We ran r2SCAN+rVV10 on a c-HfO2 (110) slab in vacuum (Fm-3m, 7 cation layers) (clean slab with symmetry constraints) (remark: not checked against measurements; keeps its phase only while its symmetry is held; the k-mesh can miss a band edge) and found that its ionisation potential averaged over the two faces is 5.05 eV, its electron affinity χ (two-surface average) is 1.52 eV and its calculated E_gap (counting any surface states) is 3.53 eV.
When a freestanding ZrO2 membrane with (-111) faces and 5 cation layers, derived from the monoclinic P21/c polymorph (NH substituted for O on both faces, 2 per face per 44 Å² cell) is calculated with one-shot HSE06 on r2SCAN+rVV10 orbitals and geometries (remark: not checked against measurements; sensitive to the arrangement of H; the k-mesh can miss a band edge), the ionisation potential averaged over the two faces is 6.21 eV, the electron affinity χ (two-surface average) is 1.37 eV and the calculated E_gap (counting any surface states) is 4.85 eV.